r2SCAN+rVV10 predicts that the etch step (*O)Si(CH3)3 + HF(g) + H2O(g) → *OH + H2O(g) + SiF(CH3)3(g) (HF breaking the last Si-O back bond, with H2O as the proton's relay) on hydroxylated (101) face of α-cristobalite (SiO$_2$) bearing 4.9 Q³ silanols per nm² (1.63 nm² cell) (remark: this method missed its lab check on barriers) has a reaction barrier measured from the adsorbed initial state of 1.54 eV, a transition-state energy relative to the separated reactants of 0.04 eV and an E$_a$,rev (from adsorbed products) of 1.41 eV.